First-principles data

Task: estimate the r2SCAN+rVV10 result for C14H18N4O2 (space group #2).
Answer: calculated band gap 3.86 eV

Q: What does r2SCAN+rVV10 give for AgAlCl5 (space group #15)?
A: The calculated band gap is 0.47 eV.

Task: estimate the r²SCAN result for Ca2Rh5GaGe2 (space group #127).
Answer: calculated band gap 0.00 eV

Q: What does HSE give for Ba2CoRuO6 (space group C2/m)?
A: The calculated band gap is 2.29 eV.

Q: What does HSE give for CeGdOs2P2O2 (space group #99)?
A: The calculated band gap is 0.00 eV.

Task: estimate the HSE result for hexagonal BaF2.
Answer: calculated band gap 7.99 eV
In experiments on BaF2 (Fm-3m), the band gap is 10.6 eV.

Q: What does HSE give for NaMgCl3 (space group R-3)?
A: The calculated band gap is 6.78 eV.

Task: estimate the r²SCAN result for Cu6AuSi (space group #187).
Answer: calculated band gap 0.00 eV